We ran optB88-vdW//rev-vdW-DF2 on the decomposition of CHNH* into HCN* and H* over Si/Ti-terminated TiSi2(131) in the C54 phase (lattice constants ordered a < b < c) (remark: not checked against measurements; the surface itself rearranges) and found that its reaction energy at infinite separation of the adsorbed species is 0.25 eV.
When oxygen vacancy with 2 incorporated fluorine atoms near the interface of amorphous HfO2 on amorphous In3GaZn2O8 (at a depth of 0.5 Å in amorphous In3GaZn2O8 from interface 2) is calculated with DFT-HSE06 (remark: one site in one model; the defect moves or rebonds away from this site; a lower structure may be missing; not checked against measurements), the binding energy relative to 2 separated F interstitials 5.4 Å deep in amorphous In3GaZn2O8 (positive for binding), with the Fermi level at the a-In3GaZn2O8 VBM is -2.84 eV, the binding energy of 2 F atoms relative to separate interstitials 5.4 Å into amorphous In3GaZn2O8 (positive if bound), Fermi level in the middle of the amorphous In3GaZn2O8 band gap is 1.69 eV and the binding energy (positive if bound) relative to 2 separate atoms of interstitial F 5.4 Å into the amorphous In3GaZn2O8, Fermi level at the CBM of amorphous In3GaZn2O8 is 2.74 eV.
We ran PBEsol + defect scattering theory on an interstitial F atom in AlRu (Pm-3m) (remark: not checked against measurements; may not be converged with the cell's size) and found that its residual resistivity per atomic percent in the dilute limit is 12.6 μΩ cm per at.%.
We ran r2SCAN+rVV10 on the reaction O(surface) + 2 HF(g) → 2 F(surface) + H2O(g) on rearranged form of fluorinated rutile TiO2(110), with terminal F and bridging F, after replacing 3.5 O per nm² by 2 F each (1.15 nm^2 surface supercell) (remark: not checked against measurements; a rebuilt layer, which a real surface needn't reach; sensitive to the slab's thickness) and found that its average ΔE of reaction over the coverage range from zero to the present coverage is -0.98 eV and its average reaction energy from 2.6 per nm² to this coverage is -1.00 eV.
We ran RPBE//rev-vdW-DF2 on (CH3)3CNH2 adsorbed on the Si-terminated TaSi2(10-12) surface (remark: the same calculation in rev-vdW-DF2 missed its lab check) and found that its chemisorption or physisorption energy (negative if bound) is -0.38 eV and its E_form (ref. CH4(g), NH3(g), H2(g)) is 2.95 eV.
We ran ωB97M-V//ωB97X-D3(BJ) on the gas-phase dissociative electron attachment e⁻ + Se(NEtMe)(OH) → Se(NEtMe)⁻ + OH (remark: not checked against measurements) and found that its thermochemical threshold at 0 K is 1.13 eV.
When Mn at the coincidence interface of Ru(0001) with N-terminated TiN(111) (one solute atom per 1.01 nm², matched at 16:13 surface cells, rotated by 13.9°, TiN strained by 0.3% and 0.3%) is calculated with DFT-r2SCAN (remark: this method missed its lab check; an idealized interface, with no sites tried inside the TiN), the free-surface minus interface segregation energy per solute atom (Rice-Wang, negative = embrittling), with the solute on the TiN fracture surface is -0.49 eV and the W_sep(segregated) − W_sep(clean) per unit area, solute on the TiN fracture surface is -0.08 J/m^2.
We ran r2SCAN+rVV10//rev-vdW-DF2 on atomic Cl on CO-precovered Ir(111) (5.8 CO/nm²) (cell cross-section 1.03 nm^2) (remark: the same calculation in rev-vdW-DF2 missed its lab check on clean surfaces) and found that its chemisorption or physisorption energy (negative if bound) is -3.21 eV and its ΔΔE_ads vs. clean surface (positive = weaker binding) is 0.19 eV.
When a substitutional Ga atom in Cu (Fm-3m) is calculated with RPBE + defect scattering theory, the residual resistivity per atomic percent in the dilute limit is 1.25 μΩ cm per at.%.
When a Zn atom (bonded to 4 O; 3.06 Å from the defect) (the lower in coupling of 2 such) at an O vacancy holding one H (charge -1; as H on metal; the missing O was bonded to 2 Ga and 1 Zn; nearest metals Ga at 1.4 Å, Zn at 1.5 Å, Ga at 2.1 Å, Zn at 3.1 Å and Ga at 3.3 Å) in gallium zinc oxide (amorphous, 2 Ga per 1 Zn) is calculated with LAK on r2SCAN geometries (remark: such values missed their lab check; a learned potential made the glass; metals trap two of the electrons, and in HSE06 such forms are almost never as stable as charge +1), the zinc-67 quadrupolar coupling C_Q is -17.2 MHz.
We ran DFT-r2SCAN on one added water molecule (whole or as two hydroxyls) in amorphous InGaZnO4 (charge 0, as two hydroxyls, with O bonded to Ga at 1.83 Å, Zn at 1.92 Å, and O bonded to Ga at 1.91 Å, In at 2.11 Å) (remark: a learned potential made the glass) and found that its largest harmonic vibrational wavenumber with only the defect atoms free to move is 3586 cm-1 and its Bader charge averaged over those O atoms is -1.30 e.
When a Ga atom (bonded to 4 O; to 5 O without the defect; 1.90 Å from the defect) at an O vacancy (charge +2; the missing O was bonded to 1 In, 2 Ga and 1 Zn; nearest metals Ga at 1.9 Å, Ga at 2.2 Å, Zn at 2.3 Å, In at 2.7 Å and Ga at 3.0 Å) in amorphous mixed oxide of indium, gallium and zinc in the atomic proportions 2:3:1 is calculated with LAK on r2SCAN geometries (remark: such values missed their lab check; a learned potential made the glass), the ⁷¹Ga quadrupole coupling C_Q (eQV_zz/h) is -21.3 MHz.
We ran ωB97M-V/C-PCM//B3LYP-D4 on the aqueous Si(OH)3-CH2SiH3 + HF2⁻ reaction (Si-C bond broken, SiC or SiCO cluster model) (no further explicit waters, etchant at 1 mol/L, associative path) (remark: this method missed its lab check; the change with temperature is unreliable; B3LYP-D4 and ωB97M-V disagree, so the saddle may be misplaced; with so few waters the separated reactants lie too high, so the etchant seems too reactive) and found that its log10(k_Eyring/s⁻¹) per bond at 80 °C with 1 mol/L etchant is -6.2.
When polar orthorhombic (Pca21) HfO2 with Si on 6.25% of the cation sites ((111) film at 0% biaxial strain, one quasi-random Hf30Si2O64 cell, single domain, axis 1 the long one and 3 along the polarization as counted from fluorite) is calculated with DFT (LDA) (remark: not checked against measurements), the piezoelectric coefficient e33 is -1.89 C/m², the piezoelectric coefficient e31 is -2.05 C/m², the piezoelectric coefficient e32 is -1.61 C/m², the piezoelectric coefficient e15 is -0.46 C/m² and the piezoelectric coefficient e24 is 0.95 C/m².
We ran rev-vdW-DF2 on CCN* dissociation to CN* + C* on MnP-type RhSi(011) (Si termination, b < a < c setting) and found that its r‡(C–C), breaking bond is 2.12 angstrom, its magnitude of the TS imaginary frequency with the slab atoms held fixed is 275 cm-1, its total net Bader charge of the adsorbed species in the TS geometry is -1.75 e and its zero-point vibrational energy correction to the forward reaction barrier is -0.06 eV.
When the gas-phase dissociative ionization e⁻ + GeCl3(NHMe) → GeCl2(NHMe) + Cl⁺ + 2 e⁻ is calculated with PBE0-D3(BJ)//ωB97X-D3(BJ) (remark: not checked against measurements), the thermochemical threshold at 0 K is 16.72 eV.